When DyFe₂B₂ (Fddd) is calculated with DFT (r2SCAN), the gain of a non-collinear order over the lowest collinear one is 0.0 meV per magnetic atom, the gain of a non-collinear order with the crystal held is 0.0 meV per magnetic atom, the gain of a non-coplanar order over the lowest flat or collinear one is 0.0 meV per magnetic atom, the gain of the lowest order found, collinear or not, over the try's own is 0.0 meV per magnetic atom and the lead of the lowest order, collinear or not, over parallel spins is 99 meV per magnetic atom.

We ran DFT (r2SCAN) on D019 Mn3Ga (P63/mmc) and found that its gain of a non-collinear order over the lowest collinear one is 76.8 meV per magnetic atom, its gain of a non-collinear order with the crystal held is 88.5 meV per magnetic atom, its gain of a non-coplanar order over the lowest flat or collinear one is 0.0 meV per magnetic atom, its gain of the lowest order found, collinear or not, over the try's own is 76.8 meV per magnetic atom, its angle between the nearest spins that lie on no one line is 120 ° and its net moment per magnetic atom with spins free to turn is 0.00 μB.

We ran r²SCAN+U on Ca2MnTiO5 (Ima2) and found that its gain of a non-collinear order over the lowest collinear one is 0.0 meV per magnetic atom, its gain of a non-collinear order with the crystal held is 0.0 meV per magnetic atom, its gain of a non-coplanar order over the lowest flat or collinear one is 0.0 meV per magnetic atom, its gain of the lowest order found, collinear or not, over the try's own is 0.0 meV per magnetic atom, its net moment per magnetic atom with spins free to turn is 0.00 μB and its magnetisation with spins free to turn is 0.00 T.